| Crystal | Case | Theory | Remark | ¹⁷O QCC (C_Q) [MHz] | Quadrupolar asymmetry parameter η_Q |
|---|---|---|---|---|---|
| melt-quenched amorphous InGaZnO4 (quench rate 3 K/ps) | O atom (bonded to 2 In, 1 Ga and 1 Zn; 3.85 Å from the defect) at an O vacancy holding one H (charge -1; as H on metal; the missing O was bonded to 2 Ga and 1 Zn; nearest metals Zn at 1.4 Å, Ga at 1.4 Å, Ga at 2.0 Å, Zn at 3.4 Å and Zn at 3.7 Å) | r²SCAN | such values missed their lab check; a learned potential made the glass; it may ionize in a larger cell; metals trap two of the electrons, and in HSE06 such forms are almost never as stable as charge +1 | 1.75 | 0.79 |